Simulation summary

Within r2SCAN meta-GGA, EuFe₂Al₈ (Pbam, #55) is found to have a single-crystal elastic constant C44 of 83.6 GPa, a single-crystal elastic constant C55 of 76.2 GPa and a single-crystal elastic constant C66 of 61.6 GPa.